Computed values

We ran MGGAC on VRh in No. 65 and found that its density of states within about 0.2 eV of the Fermi level is 0.562 states/eV per atom and its mean Fermi velocity is 3.345 10⁵ m/s.

We ran MS-PBEl on LaMnTiSi2 in No. 119 (remark: doubtful) and found that its density of states within about 0.2 eV of the Fermi level is 0.591 states/eV per atom, its spin polarisation near the Fermi level is -48.11 % and its largest spin moment on one atom is 2.809 μB.